First-principles data

compound	symmetry	system	theory	remark	result
LaYO$_{3}$ (lanthanum yttrium oxide)	#164	(11$\bar{2}$0) facet, d$_{slab}$ = 3.8 Å	GGA-PBEsol	-	conduction band minimum below the vacuum level 1.6 eV
HfSTe	#156	two-dimensional crystal, 2-layer slab	PBE+D3(BJ)	-	electronic DOS in a window of about ±0.2 eV centered on the Fermi energy 0.226 states/eV per atom
Hf3TiN4	R-3m	C substituting for N (next to 6 Hf), 1 in 16	GGA-PBE	-	lattice parameter along the a axis 3.177 Å; c 30.86 Å; average distance from the dopant site to its 6 nearest neighbors 2.252 Å; relative change in volume per atom 0.503 %
In3GaSe3S3	P1	-	r2SCAN meta-GGA	doubtful: it includes the strain energy of another functional's geometry	E$_{form}$ -0.7 eV/atom